Formula & Case & Functional & Remark & Energy of the initial state relative to the neutral dangling bond alone and H2 in the gas [eV] \\
\hline
•C≡Si_3 centre near the polar-face 4H-SiC/SiO$_{2}$ interface & 0.8 Å into the 4H-SiC from interface 2, the C face, (000-1), of 4H-SiC against SiO2, total charge 0, reaction: C• + H2 → C-H + H & RPBE & one path at one site in one model; the H2 is bound to the site; the released atom ends up bonded, not free; the start is hardly a minimum; the same calculation in HSE06 missed its lab check & 1.52 \\